Calculated properties

diamond cubic Si, substitutional manganese dopant, charge -2, spin 5/2, about Td symmetry, nucleus: Si with 4 Si at 2.35 to 2.36 Å, 7.71 Å from the atom with the most spin, mean of 12 alike
functional: r2SCAN on HSE06 geometries
remark: the isotropic part lacks core polarization
²⁹Si a_iso: -0.90 MHz
²⁹Si anisotropic hyperfine parameter b (with A∥ = a + 2b): -0.15 MHz